Computed values

Crystal  Symmetry  System  Functional  Remark  Result
Bi2O3  R-3m  -  r2SCAN meta-GGA  -  magnetic moment 0.00 Bohr magnetons per atom
SrLaFeTiSiN3  P4/nmm  -  r2SCAN meta-GGA  -  formation enthalpy -1.30 eV per atom
MnGaB  Cmcm  -  r2SCAN meta-GGA  -  density 6.53 g/cc; energy above the lowest-energy combination of other phases 65 meV per atom; cohesive energy per atom 4.33 eV per atom; Fermi-level density of states 0.34 per eV per atom
Ba3SeO6  R-3  -  r2SCAN meta-GGA  -  modulus of elasticity in shear 25 GPa; Young's modulus E 71 GPa
RuReO4(010) surface  Pnc2  -  r2SCAN meta-GGA  -  work function Φ 5.83 eV
Cr2SiOSe4  Pmma  -  r2SCAN+rVV10  -  magnetic moment 0.00 Bohr magnetons per atom
BaVSe4  Pc  -  r2SCAN meta-GGA  -  formation enthalpy -1.24 eV per atom
Rh3WO8  Immm  -  r2SCAN meta-GGA  the magnetic order is undecided  magnetic moment 0.00 Bohr magnetons per atom
ScB  P-6m2  -  r2SCAN meta-GGA  the magnetic order is undecided  magnetic moment 0.12 Bohr magnetons per atom
Li2B3ON3  Pm  -  r2SCAN meta-GGA  -  density 2.33 g/cc; cohesive energy per atom 5.83 eV per atom
K2MgNbTe4  I-42m  -  r2SCAN meta-GGA  -  V/N 34.6 Å3/atom
Li2FeN2(121) surface  Ibam  -  DFT (PBEsol)  -  work function Φ 3.29 eV
CoMn2S3  P-4m2  -  r2SCAN+rVV10  -  maximum on-site magnetic moment 4.07 μB; μ_0M 0.00 T; FM stabilisation energy against the most favourable competing order -215 meV per magnetic atom
ordered Ta0.5Nb0.5Os4  C2  -  r2SCAN meta-GGA  -  energy above the lowest-energy combination of other phases 94 meV per atom; cohesive energy per atom 7.91 eV per atom; Fermi-level density of states 0.67 per eV per atom
SrGe4  P-3m1  -  r2SCAN+rVV10  -  density 5.21 g/cc; energy above the lowest-energy combination of other phases 22 meV per atom; cohesive energy per atom 3.97 eV per atom; Fermi-level density of states 0.06 per eV per atom
WO2I2  I4/m  -  r2SCAN+D4  -  V/N 29.7 Å3/atom
Rh3CuAl4  P4/mmm  -  derived from r2SCAN and from the RPA on formation and cohesion (on r2SCAN's orbitals)  -  RPA–DFT formation energy discrepancy 0.06 eV per atom
ZrTaN3  P1  -  r2SCAN meta-GGA  -  formation enthalpy -1.55 eV per atom
Cu2Co3O4  Pca21  -  r2SCAN+U  -  calculated E_g^dir 0.65 eV
WFe5Si2  P-4m2  -  r2SCAN meta-GGA  -  V/N 12.1 Å3/atom
Na7AgPd4Te8  Pmn2_1  -  r2SCAN meta-GGA  -  density 5.32 g/cc; energy above the lowest-energy combination of other phases 33 meV per atom; cohesive energy per atom 2.97 eV per atom
Li7O3  Pmmn  -  r2SCAN meta-GGA  -  density 1.68 g/cc; cohesive energy per atom 3.72 eV per atom; Fermi-level density of states 0.049 per eV per atom
Gd2MoO5  C2/m  -  r2SCAN meta-GGA  -  density 7.46 g/cc; energy above the lowest-energy combination of other phases 25 meV per atom
LaZnO2  P4/nmm  -  PET-MAD, harmonic, on a structure that the potential relaxed and DFT didn't  -  lowest Γ-point optical phonon frequency from a machine-learned potential (negative if imaginary) -76 cm^-1; ω_max(Γ) (MLIP, no LO-TO splitting) 601 cm^-1; minimum phonon frequency over cell-doubling q-points with a machine-learned interatomic potential (negative values denote imaginary frequencies) -130 cm^-1; wavenumber of the largest imaginary mode from a machine-learned force field (written as negative, 0 if absent) -130 cm^-1; phonon ω_max (MLIP) 649 cm^-1
GaHfF7  Cmmm  -  r2SCAN+rVV10  -  V/N 12.0 Å3/atom
Nb4Si3  I-43d  -  r2SCAN meta-GGA  -  calculated band gap 0.00 eV
Si3BP5  P-3m1  -  r2SCAN+rVV10  -  V/N 18.2 Å3/atom
Y2FeMoO6  P2_1/c  start: HSE06  G0W0 from HSE06  -  QP energy gap E_g from HSE06-based G0W0 1.94 eV; minimum spin-conserving direct band gap (HSE06+G0W0) 1.94 eV; spin splitting of the conduction band edge (HSE06+G0W0) 0.96 eV; valence band edge spin splitting (HSE06+G0W0) 2.16 eV
CoRhGe  Cmcm  double counting: fixed, bands: r2scan, kelvin: 600  r2SCAN+DMFT at 600 K with a fixed double counting  -  DMFT magnetic-ion character of the band-edge states (lesser of the two edge values, 0 if there is no gap or a broad band defines it) 0.00 %
Cd2SnAs2  P-3m1  -  r2SCAN+rVV10  -  density 6.80 g/cc; energy above the lowest-energy combination of other phases 61 meV per atom; cohesive energy per atom 2.54 eV per atom; Fermi-level density of states 0.04 per eV per atom
Co(SO4)F  P-1  -  r2SCAN+U+rVV10  -  modulus of elasticity in shear 36 GPa; Young's modulus E 89 GPa
YNiCoO4  I-4m2  -  r2SCAN+U  -  magnetic moment 0.00 Bohr magnetons per atom